First-principles data

In experiments on CdS (sphalerite, F-43m) at ambient pressure, the band gap is 2.42 eV (298 K). We ran PBE on zinc-blende CdS (F-43m) (at 2 GPa) and found that its theoretical minimum direct energy gap is 1.076 eV. When ScYAl2N4 (P4mm) is calculated with WC, the theoretical minimum direct energy gap is 0.146 eV.